When the gas-phase protolysis CoCp(CO)2 + HCOOH → Co(HCOO)(CO)2 + CpH is calculated with transition-state theory with Eckart tunneling on r²SCAN-D4//ωB97X-D3(BJ) (remark: the same calculation in ωB97M-V missed its lab check on rates; needs a change of spin, so may be far slower), the common logarithm of the limiting high-pressure second-order rate constant in cm³/(molecule·s) at 100 °C via the triplet pathway is -25.6, the common logarithm of the limiting high-pressure second-order rate constant in cm³/(molecule·s) at 200 °C via the triplet pathway is -23.0, the common logarithm of the limiting high-pressure second-order rate constant in cm³/(molecule·s) at 300 °C via the triplet pathway is -21.3 and the common logarithm of the limiting high-pressure second-order rate constant in cm³/(molecule·s) at 400 °C via the triplet pathway is -20.1.
We ran transition-state theory with Eckart tunneling on PBE0-D3(BJ)//ωB97X-D3(BJ) on the protonolysis reaction Pt(CH2CHCH2)2(g) + HCOOH(g) → Pt(CH2CHCH2)(HCOO)(g) + CH3CHCH2(g) (remark: the same calculation in ωB97M-V missed its lab check on rates; part of the path wasn't followed, so the barrier may be higher) and found that its log10(k∞/cm³ molecule⁻¹ s⁻¹) at 100 °C is -20.5, its log10(k∞/cm³ molecule⁻¹ s⁻¹) at 200 °C is -19.3, its log10(k∞/cm³ molecule⁻¹ s⁻¹) at 300 °C is -18.4 and its log10(k∞/cm³ molecule⁻¹ s⁻¹) at 400 °C is -17.8.
When the gas-phase reaction MoOF4 + HOSiH2OSiH2OH → Mo(OSiH2OSiH2OH)(OH)F4 (second reactant: a molecular model of a pair of neighbouring silanols; surface modeled: silica) is calculated with transition-state theory with Eckart tunneling on ωB97M-V//ωB97X-D3(BJ) (ωB97X-V for some structures) (remark: not checked against measurements; a proton relay through the neighboring OH wasn't searched, and can be far lower), the log10(k∞/cm³ molecule⁻¹ s⁻¹) at 100 °C is -27.1, the log10(k∞/cm³ molecule⁻¹ s⁻¹) at 200 °C is -24.8, the log10(k∞/cm³ molecule⁻¹ s⁻¹) at 300 °C is -23.2 and the log10(k∞/cm³ molecule⁻¹ s⁻¹) at 400 °C is -22.1.
We ran transition-state theory with Eckart tunneling on PW6B95-D3(BJ)//ωB97X-D3(BJ) on the gas-phase oxidative addition Ir(C2H4)Cp + CH3CH2I → Ir(C2H4)(C2H5)CpI (remark: the same calculation in ωB97M-V missed its lab check on rates; may be far slower at low pressure; backside and radical paths weren't searched) and found that its log10(k∞/cm³ molecule⁻¹ s⁻¹) at 100 °C is -16.7, its log10(k∞/cm³ molecule⁻¹ s⁻¹) at 200 °C is -16.4, its log10(k∞/cm³ molecule⁻¹ s⁻¹) at 300 °C is -16.2 and its log10(k∞/cm³ molecule⁻¹ s⁻¹) at 400 °C is -16.0.
We ran transition-state theory with Eckart tunneling on PBE0-D3(BJ)//ωB97X-D3(BJ) on the gas-phase ligand-exchange reaction Nb(CH3O)5 + Si2H6 → NbH(CH3O)4 + CH3OSiH2SiH3 (remark: not checked against measurements) and found that its log10(k∞/cm³ molecule⁻¹ s⁻¹) at 100 °C is -19.5, its log10(k∞/cm³ molecule⁻¹ s⁻¹) at 200 °C is -18.7, its log10(k∞/cm³ molecule⁻¹ s⁻¹) at 300 °C is -18.2 and its log10(k∞/cm³ molecule⁻¹ s⁻¹) at 400 °C is -17.8.
We ran transition-state theory with Eckart tunneling on r²SCAN-D4//ωB97X-D3(BJ) (ωB97X-V for some structures) on the gas-phase ligand-exchange reaction MoOCl4 + AlH3 → MoH(O)Cl3 + AlH2Cl (remark: not checked against measurements; in ωB97M-V at 300 °C it's limited by collisions, so only an upper bound; overstated, as the saddle lies below the reactants) and found that its log10(k∞/cm³ molecule⁻¹ s⁻¹) at 100 °C is -9.4, its log10(k∞/cm³ molecule⁻¹ s⁻¹) at 200 °C is -9.3, its log10(k∞/cm³ molecule⁻¹ s⁻¹) at 300 °C is -9.3 and its log10(k∞/cm³ molecule⁻¹ s⁻¹) at 400 °C is -9.2.
We ran transition-state theory with Eckart tunneling on PW6B95-D3(BJ)//ωB97X-D3(BJ) on the gas-phase reaction CoCp(CO) + Si(NH2)4 → CoH(NHSi(NH2)3)Cp(CO) (second reactant: a molecular model of an amino group; surface modeled: silicon nitride) (remark: not checked against measurements; needs a change of spin, so may be far slower) and found that its log10(k∞/cm³ molecule⁻¹ s⁻¹) at 100 °C on the singlet surface is -30.1, its log10(k∞/cm³ molecule⁻¹ s⁻¹) at 200 °C on the singlet surface is -27.2, its log10(k∞/cm³ molecule⁻¹ s⁻¹) at 300 °C on the singlet surface is -25.2 and its log10(k∞/cm³ molecule⁻¹ s⁻¹) at 400 °C on the singlet surface is -23.8.
We ran transition-state theory with Eckart tunneling on r²SCAN-D4//ωB97X-D3(BJ) on the gas-phase ligand exchange IrCp(CO)2 + AlH3 → IrH(CO)2 + AlH2Cp (remark: not checked against measurements; in ωB97M-V at 300 °C it's limited by the products' separation, so only an upper bound; one step's saddle wasn't found in DFT) and found that its log10(k∞/cm³ molecule⁻¹ s⁻¹) at 100 °C is -21.5, its log10(k∞/cm³ molecule⁻¹ s⁻¹) at 200 °C is -18.4, its log10(k∞/cm³ molecule⁻¹ s⁻¹) at 300 °C is -16.8 and its log10(k∞/cm³ molecule⁻¹ s⁻¹) at 400 °C is -16.1.
When the bimolecular gas-phase abstraction step OH + Zn(C2H5)2 → H2O + Zn(CH3CH)(C2H5) is calculated with transition-state theory with Eckart tunneling on r²SCAN-D4//ωB97X-D3(BJ) (remark: in ωB97M-V at 300 °C it's limited by collisions, so only an upper bound; overstated, as the saddle lies below the reactants), the log10(k∞/cm³ molecule⁻¹ s⁻¹) at 100 °C is -9.2, the log10(k∞/cm³ molecule⁻¹ s⁻¹) at 200 °C is -9.2, the log10(k∞/cm³ molecule⁻¹ s⁻¹) at 300 °C is -9.2 and the log10(k∞/cm³ molecule⁻¹ s⁻¹) at 400 °C is -9.1.
We ran transition-state theory with Eckart tunneling on CCSD(T)//ωB97X-D3(BJ) on the gas-phase oxidative addition PtCl2(CO) + N2H4 → Pt(NH2)2Cl2(CO) (remark: the same calculation in ωB97M-V missed its lab check on rates; spin-contaminated; may be far slower at low pressure; the pair may be trapped as a complex; its basis overbinds saddles with such heavy atoms, so the barrier is probably too low) and found that its log10(k∞/cm³ molecule⁻¹ s⁻¹) at 100 °C is -18.4, its log10(k∞/cm³ molecule⁻¹ s⁻¹) at 200 °C is -17.6, its log10(k∞/cm³ molecule⁻¹ s⁻¹) at 300 °C is -17.0 and its log10(k∞/cm³ molecule⁻¹ s⁻¹) at 400 °C is -16.5.
When the protonolysis reaction SiCl4(g) + HN(CH3)2(g) → SiCl3N(CH3)2(g) + HCl(g) is calculated with transition-state theory with Eckart tunneling on r²SCAN-D4//ωB97X-D3(BJ) (remark: the same calculation in ωB97M-V missed its lab check on rates), the log10(k∞/cm³ molecule⁻¹ s⁻¹) at 100 °C is -19.1, the log10(k∞/cm³ molecule⁻¹ s⁻¹) at 200 °C is -18.1, the log10(k∞/cm³ molecule⁻¹ s⁻¹) at 300 °C is -17.5 and the log10(k∞/cm³ molecule⁻¹ s⁻¹) at 400 °C is -17.0.
We ran transition-state theory with Eckart tunneling on ωB97M-V//ωB97X-D3(BJ) on the gas-phase ligand-exchange reaction WOCl4 + SiH(CH3)3 → WH(O)Cl3 + SiCl(CH3)3 (remark: not checked against measurements) and found that its log10(k∞/cm³ molecule⁻¹ s⁻¹) at 100 °C is -21.8, its log10(k∞/cm³ molecule⁻¹ s⁻¹) at 200 °C is -20.4, its log10(k∞/cm³ molecule⁻¹ s⁻¹) at 300 °C is -19.4 and its log10(k∞/cm³ molecule⁻¹ s⁻¹) at 400 °C is -18.7.